formula & space group & system & functional & result \\
\hline
triclinic NaNi$_{17}$CuIn$_{36}$Sn$_{5}$ & P1, No. 1 & (010) slab & r²SCAN & adsorption energy of intact CO$_{2}$ (r²SCAN) -0.09 eV \\
trigonal Ba$_{8}$Ca$_{2}$V$_{6}$O$_{25}$ & P3, No. 143 & - & r²SCAN & formation energy per atom -3.1 eV/atom \\
KB4P5 & P2221 & - & HSE & theoretical band gap 1.8 eV \\
monoclinic AgMg$_{23}$Cd$_{7}$GaO$_{32}$ & Cm, No. 8 & - & r²SCANh & average volume per atom 13 Å3/atom \\